Calculated properties

At the HSE06 level, Pu2Si2O7 in C2/m shows a calculated direct band gap of 3.43 eV.

According to r2SCAN, Mg3Ag5 in Cmmm has an Ag 4d electron count per atom (filled states) of 9.9 and an occupied Ag 4d band center relative to the Fermi level of -5.21 eV.